First-principles data

Crystal & Symmetry & System & Method & Remark & Result \\
\hline
monoclinic HfO2 & P21/c & Cd on Hf's site, in its lowest form at each charge & r²SCAN & not checked against measurements & relaxation volume (charge -2, Fermi level at the valence band top) 9.0 Å³; relaxation volume (charge -2, Fermi level at the conduction band bottom) 7.3 Å³; slope of the formation energy with tensile biaxial strain in the (001) plane (charge -2, Fermi level at the valence band top) -189 meV/%; slope of the formation energy with tensile strain under uniaxial stress along [100] (charge -2, Fermi level at the valence band top) -120 meV/% \\
amorphous gallium zinc oxide with an atomic Ga:Zn ratio of 5:1 & - & O atom (bonded to 2 Ga; 3.18 Å from the defect) at an O vacancy holding two H (charge 0; as two H on metals; the missing O was bonded to 3 Ga; nearest metals Ga at 1.6 Å, Ga at 2.0 Å, Ga at 2.1 Å, Ga at 3.5 Å and Ga at 3.5 Å) & r²SCAN & such values missed their lab check; a learned potential made the glass; the sign means little, as η is near 1 & quadrupole coupling C_Q of ¹⁷O -4.91 MHz; field-gradient asymmetry η 0.91 \\
the gas-phase ion-pair formation e⁻ + WO2 → WO⁺ + O⁻ + e⁻ & - & - & B2GP-PLYP-D3(BJ)//ωB97X-D3(BJ) & not checked against measurements & thermochemical threshold energy at 0 K 13.39 eV \\
Lu$_2$Pt & Pnma, #62 & crystal structure from r2SCAN, cell edges b, a, c in order of increasing length & r2SCAN with spin–orbit coupling + Boltzmann transport with a constant mean free path & not checked against measurements & transverse orbital magnetoresistance Δρ/ρ (averaged over three axes, with field times mean free path at 100 T nm) 2.6 %; transverse orbital magnetoresistance Δρ/ρ (averaged over three axes, with field times mean free path at 1000 T nm) 74 %; longitudinal orbital magnetoresistance Δρ/ρ (averaged over three axes, with field times mean free path at 100 T nm) 0.91 %; longitudinal orbital magnetoresistance Δρ/ρ (averaged over three axes, with field times mean free path at 1000 T nm) 18 % \\
gas-phase dissociation GaMe2(SiCl3) → GaMe2 + SiCl3 & - & - & PBE0-D3(BJ)//ωB97X-D3(BJ) & not checked against measurements & bond dissociation energy at 0 K 3.04 eV \\
amorphous SiO2 with 4.1 OH per nm² & - & reaction O-H* + (O)2MoCl3* → (O)3MoCl2* + HCl (later ligand exchange; following O-H* + MoCl5 → O-MoCl4* + HCl and then O-H* + O-MoCl4* → (O)2MoCl3* + HCl; the grafted Mo is bonded to two O of the surface), 1.45 nm² cell & transition-state theory on HSE06-D3(BJ)//r2SCAN+rVV10 with a CCSD(T) cluster correction & r2SCAN+rVV10 missed its lab check on barriers; one patch of a glass that a learned potential made; the products lie above the transition state & log10 of the rate constant of crossing the barrier in s⁻¹ (100 °C) 0.2; log10 of the rate constant of crossing the barrier in s⁻¹ (200 °C) 2.6; log10 of the rate constant of crossing the barrier in s⁻¹ (300 °C) 4.1; log10 of the rate constant of crossing the barrier in s⁻¹ (400 °C) 5.2 \\
breakdown of SiH$_2$N(CH$_3$)$_2$ already adsorbed on Ni/Si-terminated NiSi(111) into N(CH$_3$)$_2$* and SiH$_2$* & - & - & optB88-vdW//rev-vdW-DF2 & not checked against measurements & reaction energy (each species adsorbed separately) 0.01 eV \\
Fe solute atom at the Σ9 (114) symmetric tilt grain boundary about the [1$\bar{1}$0] axis in body-centred cubic Mo & - & 0.84 nm² per solute atom & r²SCAN & not checked against measurements & free-surface segregation energy from a substitutional site in bulk Mo (negative if bound) (solute at its most stable site on either fracture surface) -0.86 eV \\
tetragonal (P42/nmc) Hf0.5Zr0.5O2 with B on 6.25% of the cation sites and compensating vacancies on 1.56% of the O sites & - & stress-free, one quasi-random Hf15Zr15B2O63 cell & r2SCAN+rVV10 & not checked against measurements; the tetragonal cell is distorted, and is tetragonal only on average & shortest edge of the pseudocubic cell 5.076 Å; middle edge of the pseudocubic cell 5.077 Å; longest edge of the pseudocubic cell 5.158 Å \\
free-standing (110) slab of tetragonal (P42/nmc) ZrO$_2$ with 6 cation layers & - & 3 adsorbed H$_2$O per face per 26 Å² surface unit cell, indices based on a 3.6 × 3.6 × 5.2 Å unit cell & r2SCAN+rVV10 & not checked against measurements; some molecules are loosely bound and turn easily; sensitive to the arrangement of H; the k-mesh can miss a band edge & electron affinity (from the bulk band edge, mean of both faces) 1.60 eV \\
aqueous-phase Ge–H bond cleavage by H2O in a Ge(GeH$_3$)(OH)$_2$–H cluster representing germanium & - & microsolvated by 3 additional waters, in pure water, associative channel & ωB97M-V/SMD//B3LYP-D4 & this method missed its lab check & electronic energy of the reactant complex relative to the separated reactants -36.2 kJ/mol; electronic energy of the first transition state relative to the separated reactants (Ge-O forms and 2 H transfers) 53.0 kJ/mol; electronic energy of the intermediate relative to the separated reactants (adduct) 45.1 kJ/mol; electronic energy of the second transition state relative to the separated reactants (Ge-H breaks and H transfer) 106.4 kJ/mol; electronic energy of the product complex relative to the separated reactants -31.4 kJ/mol \\
rutile titanium(IV) oxide & - & Si$_{Ti}$ center & DD-RSH-CAM & a charge may not be stable & emission width at 300 K (electron capture at charge +1) 0.79 eV \\
monocation [Y(C$_3$H$_2$O$_4$)(H$_2$O)$_5$]⁺ in water solution & - & capped trigonal prismatic, singlet, ligand bound by 2 carboxyl O; ligand, in any protonation state: malonate & ωB97M-V/SMD//B3LYP-D4 with no outer waters & - & Wiberg bond order from Y to the ligand's carboxyl O 0.46; lowest Wiberg bond order from Y to water 0.30; highest Wiberg bond order from Y to water 0.33 \\
amorphous InGaZnO$_4$ cooled from the melt at 270 K/ps & - & In atom (bonded to 6 O; 2.92 Å from the defect) at interstitial H (charge +1; as a hydroxyl; nearest metals Zn at 2.6 Å, Zn at 2.6 Å, Zn at 2.7 Å, In at 2.9 Å and Ga at 3.1 Å) & r²SCAN & such values missed their lab check, which had only other elements; a learned potential made the glass & quadrupole coupling C_Q of ¹¹⁵In 310 MHz; field-gradient asymmetry η 0.42 \\
a-SiN:H ([H] = 20 at.%, cell composition Si$_{44}$N$_{62}$H$_{26}$) & - & reaction Si-H + H2S → Si-SH + H2 of one molecule with one Si-H bond, min. found across such bonds & r2SCAN on r2SCAN+rVV10 geometries & the same calculation in r2SCAN+rVV10 missed its lab check on reaction energies; the glass is a bond-switching model & reaction energy (from the free gas and the empty glass, with the by-product removed to the gas, negative if favourable) -0.69 eV \\
Si2N2O & Cmc21 & B on Si's site, in its lowest form at each charge & HSE06 & not checked against measurements & transition level above valence band (+1/0) 0.26 eV; pressure coefficient of the transition level's height above the valence band (+1/0) 10 meV/GPa; pressure coefficient of the transition level's depth below the conduction band (+1/0) 48 meV/GPa \\